| Crystal | System | Functional | Remark | Formation energy at the most stable site (charge +1) [eV] | Formation energy at the most stable site (charge -1, counting only the hydride at -1) [eV] | Formation energy at the most stable site (charge -1, as a hydroxyl beside two trapped electrons) [eV] |
|---|---|---|---|---|---|---|
| H at an interstitial site in amorphous InGaZnO4 formed by cooling at 3 K/ps | E_F at CBM, ½H2 as reference state, 168-atom structure no. 6 | DD-PBE0 | a learned potential made the glass; not checked against measurements | -0.83 | 0.43 | -0.21 |